At the r2SCAN+U+rVV10 level, Cu₆CaO₈ (C2/m) shows a magnetic moment of 0.0 μB/atom.